r2SCAN+rVV10 gives C10H8O6Zn [C2/c] (remark: without LO-TO splitting) a highest phonon wavenumber at q = 0 (without LO–TO splitting) of 3209 cm-1.
r2SCAN + spin-orbit coupling gives AsCuPtS2 [Cmc21] (remark: The undoped crystal's own electrons and holes change the coefficient by 10 μV/K or more up to 10²⁰ per cm³ at 300 K, up to 10²⁰ at 600 K and up to 10²¹ at 900 K, and the second set's often at heavier doping and lower temperature too. Those values, of which some even have their sign reversed, hang on the overlap, and on giving electrons and holes the same relaxation time. r2SCAN can close a real gap. HSE06 gives these bands a gap of 0.43 eV) an undoped electrical conductivity over relaxation time at room temperature of 5.3 ×10¹⁸ per Ω m s, an undoped electrical conductivity over relaxation time at 600 K of 7.9 ×10¹⁸ per Ω m s and an undoped electrical conductivity over relaxation time at 900 K of 12 ×10¹⁸ per Ω m s.
r2SCAN gives Ag2O3S [P21/c] an energy above the convex hull of 97 meV/atom, a cohesive energy of 3.66 eV per atom and a theoretical density of 5.59 g/cm³. Measurements on it find a density of 5.4 g/cm³.
r2SCAN gives defect chalcopyrite HgAl2Se4 [I-4] (remark: signs depend on the cell's orientation) a piezoelectric constant d14 of 8.7 pC/N, a piezoelectric constant d15 of -4.9 pC/N, a piezoelectric constant d31 of -2.4 pC/N and a piezoelectric constant d36 of 6.4 pC/N.
HSE06 + spin-orbit coupling gives electron carriers in ClH2HgN [Pmma] a thermoelectric power at 900 K and a carrier density of 1e+18 cm⁻³ of -565 uV/K, a thermoelectric power at 900 K and a carrier density of 1e+19 cm⁻³ of -367 uV/K and a thermoelectric power at 900 K and a carrier density of 1e+20 cm⁻³ of -180 uV/K.
r2SCAN+rVV10 gives BiFO2Zn [P4mm] a u_rms of Bi along c at 298 K of 0.092 Å, a square root of the mean-square displacement (MSD) of Bi along an axis normal to c at 298 K of 0.084 Å, a u_rms of Zn along c at 298 K of 0.093 Å, a square root of the mean-square displacement (MSD) of Zn along an axis normal to c at 298 K of 0.087 Å, a u_rms of O along c at 298 K of 0.115 Å and a square root of the mean-square displacement (MSD) of O along an axis normal to c at 298 K of 0.085 Å.
r2SCAN+U predicts that CaNiO6Ru [C2] (at a temperature of 300 K) has a κL along a in a single 100 nm grain of 4.9 W/mK, a single-grain lattice thermal conductivity κl (b axis, 100 nm grain) of 4.3 W/mK and a lattice thermal conductivity along the c axis within a single 100 nm grain of 2.3 W/mK.
HSE06 gives holes in ErSe2Tl [R-3m] a (S²σ/τ)_max at room temperature of 2.5 ×10¹⁰ W/(m K² s), a (S²σ/τ)_max at T = 600 K of 6.7 ×10¹⁰ W/(m K² s) and a (S²σ/τ)_max at T = 900 K of 12 ×10¹⁰ W/(m K² s).
r2SCAN predicts that CaCoIrSi2 [I-4m2] has a dimensionless electron–phonon coupling (EPC) strength λ of 0.20, a relative contribution of the three lowest phonon branches to λ of 32 %, a superconducting critical temperature Tc of 0.00 K, an anisotropic superconducting transition temperature of 0.00 K, a phonon-enhanced Sommerfeld coefficient of 4.1 mJ/(K² mol of formula units) and a D(EF) including both spins of 0.29 per eV per atom.
r2SCAN+rVV10 predicts that AsSb2Se2 [C2/m] (at a temperature of 300 K) has a κL along a in a single 100 nm grain of 0.53 W/mK, a single-grain lattice thermal conductivity κl (b axis, 100 nm grain) of 2.8 W/mK and a lattice thermal conductivity along the c axis within a single 100 nm grain of 0.65 W/mK.
r2SCAN+U gives NiMnTeO6 [P42nm] (at 600 K) a lattice thermal conductivity of 12 W/mK, a lattice thermal conductivity κl in the absence of isotopic disorder of 12 W/mK, a κ_lat (grain size 100 nm) of 7.9 W/mK, a lattice contribution to the thermal diffusivity of 3.2 mm²/s, a volumetric heat capacity at constant volume of 3.67 MJ/(m³ K) and a heat-capacity-weighted mean anharmonic linewidth relative to frequency (%) of 1.7.
r2SCAN + spin-orbit coupling predicts that electron carriers in F4GaH7N2 [C2/m] has a (S²σ/τ)_max at room temperature of 3.0 ×10¹⁰ W/(m K² s), a (S²σ/τ)_max at T = 600 K of 8.3 ×10¹⁰ W/(m K² s) and a (S²σ/τ)_max at T = 900 K of 15 ×10¹⁰ W/(m K² s).
r2SCAN+U predicts that MnO7P2 [P-1] has a formation energy of -2.25 eV per atom.
r2SCAN gives Bi2MgO6 [P42/mnm] a mean linear CTE at room temperature of 5.8 ×10⁻⁶ K⁻¹, a mean αL (300–1000 K) of 7.5 ×10⁻⁶ K⁻¹, a mean linear CTE at room temperature (full QHA) of 5.9 ×10⁻⁶ K⁻¹, a Gruneisen constant at room temperature of 0.92, an isochoric temperature derivative of pressure at room temperature of 2.3 MPa/K and a ZPE-induced relative change in equilibrium volume of 0.77 % of volume.
r2SCAN+rVV10 predicts that orthorhombic F6Os has an Os a-axis RMS displacement at 298 K of 0.135 Å, a b-axis RMS displacement of Os at 298 K of 0.150 Å, a u_rms of Os along c at 298 K of 0.156 Å, a F a-axis RMS displacement at 298 K of 0.178 Å, a b-axis RMS displacement of F at 298 K of 0.189 Å and a u_rms of F along c at 298 K of 0.191 Å.
r2SCAN gives CaP2Si [P41212] a mean on-site interatomic force constant (IFC) for Ca of 64 N/m, a mean on-site interatomic force constant (IFC) for Si of 234 N/m and a mean on-site interatomic force constant (IFC) for P of 162 N/m.